Simulation summary

HfPtS₄ (space group P3̄m1); HSE06+D3(BJ); calculated energy band gap: 1.38 eV
ordered AlP₀.₂₅As₀.₇₅ (space group Amm2); hybrid DFT (HSE06); calculated energy band gap: 1.98 eV
V₂Cr₃ (space group I4/mmm), +1% biaxial (110) strain at constant perpendicular cell length; hybrid DFT (HSE06); calculated energy band gap: 0.00 eV
Nb3Pt4 (space group I4/mmm); DFT (r2SCAN); calculated energy band gap: 0.00 eV
NaSr₂InI₂Br₄ (space group P1), under 2 GPa; hybrid DFT (HSE06); calculated energy band gap: 3.67 eV
NiC₂N₂SeS (space group Cm), +1.5% [010] uniaxial strain; rVV10; calculated energy band gap: 0.39 eV
tantalum diarsenide (space group P1̄); hybrid DFT (HSE06); calculated energy band gap: 0.00 eV
NaIrTe₂ (space group P3̄m1); PBEsol+SOC; calculated energy band gap: 0.34 eV
ordered Ta₀.₅Nb₁.₅Ni (space group Amm2), -1.6% isotropic strain within the (100) plane; r2SCAN+SOC; calculated energy band gap: 0.00 eV
Ti₃Mo₅ (space group Amm2); DFT-PBEsol; calculated energy band gap: 0.00 eV
CdMgSTe (space group Pmm2); DFT (r2SCAN); calculated energy band gap: 1.55 eV
CuAgCdSnSSe₃ (space group P1); hybrid DFT (HSE06); calculated energy band gap: 0.77 eV